Calculated properties

Hf2Nb2C3N (space group No. 47)
functional: PET-OMat-S (machine-learned potential)
formation energy per atom: -1.0 eV atom⁻¹

Ru2GeGa (space group No. 123)
functional: optB86b-vdW
calculated band-gap energy: 0.0 eV

YInGaAlN4 (space group No. 6)
functional: r2SCAN
me*: 0.22 m_0

ordered Ba0.5Ca0.5ZnSn (space group No. 164)
functional: HSE06
remark: without LO-TO splitting
highest phonon wavenumber at q = 0 (without LO–TO splitting): 185 1/cm

ordered W0.5Mo0.5Si0.5Ge1.5 (space group No. 38)
functional: PBEsol
DOS near EF (about ±0.2 eV): 0.198 states/eV per atom
polycrystalline shear modulus in the Voigt-Reuss-Hill approximation: 159.9 GPa
isotropic Young's modulus in the Voigt–Reuss–Hill (VRH) scheme: 377.0 GPa
intraband plasma frequency ωp (isotropic average): 2.449 eV
(ρλ)_avg over directions: 50.35 10⁻¹⁶ Ω m²
Hill-averaged Poisson ratio: 0.178

Cs2SbOF5 (space group No. 107)
functional: r²SCAN+D3(BJ)-ATM
formation energy per atom: -2.7 eV atom⁻¹

magnesium titanium tantalum nitride Mg2TiTaN4 (space group No. 10)
functional: SevenNet-0 (machine-learned potential)
polycrystalline shear modulus in the Voigt-Reuss-Hill approximation: 88.52 GPa
isotropic Young's modulus in the Voigt–Reuss–Hill (VRH) scheme: 228.1 GPa
Hill-averaged Poisson ratio: 0.288
isotropic aggregate VP: 6.668 km/s
isotropic aggregate VS: 3.637 km/s
Debye characteristic temperature from elastic data: 554.3 K

ordered BaSe0.25Te0.75 (space group No. 65)
functional: SevenNet-0 (machine-learned potential)
remark: without LO-TO splitting
highest phonon wavenumber at q = 0 (without LO–TO splitting): 106 1/cm

intermetallic BaLaZn2Sn2 (space group No. 164)
functional: PET-OMat-S (machine-learned potential)
min. optical phonon freq. at Γ (imag. as negative): 61.14 1/cm

calcium manganese rhodium phosphide CaMnRhP2 (space group No. 119)
functional: optB86b-vdW
DOS near EF (about ±0.4 eV): 0.489 states/eV per atom

GeTiO4 (space group No. 51), in the HfTiO4 lattice
functional: SCAN0
calculated smallest direct gap: 4.734 eV

aluminum tungsten oxide Al2WO6 (space group No. 162)
functional: r²SCAN+D3(BJ)-ATM
hole effective mass (harmonic mean over directions): 0.819 m_0

Hf4CN3 (space group I4/mmm)
functional: PET-OMat-S (machine-learned potential)
remark: without LO-TO splitting
highest phonon wavenumber at q = 0 (without LO–TO splitting): 597 1/cm

HgPbSe (space group P3m1)
functional: optPBE-vdW
remark: doubtful: it relaxed to a cell whose proportions differ from the given one's by over 8%
elastic stiffness coefficient c13: 12.74 GPa
elastic stiffness coefficient c33: 14.13 GPa
elastic stiffness coefficient c44: 7.66 GPa
Hill-averaged Poisson ratio: 0.321
isotropic aggregate VP: 1.781 km/s
isotropic aggregate VS: 0.915 km/s

BaB2C2 (space group No. 140)
functional: mTASK
hole effective mass (harmonic mean over directions): 0.630 m_0

zinc-blende AlAs (space group F-43m), +3% uniaxial strain along [110], other dimensions held
functional: HSE06
calculated smallest direct gap: 2.511 eV
expt.: unstrained AlAs (cubic, F-43m): smallest direct gap = 2.95 eV

PbRuTeO6 (space group No. 149), +2% (0001) biaxial strain
functional: SOGGA
largest local spin magnetic moment μ_spin: 1.392 μB
ΔE vs. the undeformed cell: 8.776 meV per atom
mean in-plane normal stress in the tension-positive convention: 5.127 GPa

In3BAs4 (space group No. 25)
functional: MACE-MPA-0 (machine-learned potential)
volume: 25 Å³ per atom

ordered Ba0.5Sr0.5Te (space group No. 123)
functional: M06
calculated band-gap energy: 3.0 eV

LiZrPtGa (space group F-43m), +3% biaxial strain in the (001) plane
functional: r2SCAN
ΔE vs. the undeformed cell: 14.79 meV per atom
mean in-plane normal stress in the tension-positive convention: 5.135 GPa

Rb2SF4Cl2 (space group I4/mmm), on the lattice of Cs2SF4Cl2
functional: PBEsol
remark: without LO-TO splitting
highest phonon wavenumber at q = 0 (without LO–TO splitting): 473 1/cm

intermetallic LiCaBi (space group No. 186)
functional: LDA
volume: 30 Å³ per atom

ordered Hg0.5Zn0.5SnBi2 (space group No. 82)
functional: LDA
DOS near EF (about ±0.2 eV): 0.106 states/eV per atom

RbLiZnF6 (space group P312), +1.5% uniaxial strain along [0001], other dimensions held
functional: PET-OMAD-S (machine-learned potential)
min. optical phonon freq. at Γ (imag. as negative): 62.96 1/cm

intermetallic ScHfZr2 (space group No. 123)
functional: mBEEF
calculated band-gap energy: 0.0 eV

KNa2TlBr3Cl (space group Pm)
functional: PBEsol
remark: doubtful
hole effective mass (harmonic mean over directions): 1.600 m_0

potassium rhodium sulfide KRhS2 (space group No. 166)
functional: GW (G0W0 from r²SCAN)
calculated band-gap energy: 0.3 eV

RbNa2SbO4 (space group No. 121)
functional: MACE-MPA-0+D3(BJ) (machine-learned potential)
incompressibility: 44 GPa

MgSiO3 post-perovskite (space group No. 63), +3.38% shear, axes [010] and [100]
functional: LDA
ΔE vs. the undeformed cell: 2.559 meV per atom
σ_shear: 3.022 GPa

ScInSb2S6 (space group R3m)
functional: rVV10
volume: 24 Å³ per atom

ordered In0.25Ga0.5Al0.25As (space group No. 25), +1.6% (100) biaxial strain
functional: SevenNet-0 (machine-learned potential)
volume: 26 Å³ per atom

Al6P5As (space group C222), +0.8% uniaxial strain along [010]
functional: PBEsol
ΔE vs. the undeformed cell: 0.330 meV per atom
σ_uniaxial (tensile > 0): 0.657 GPa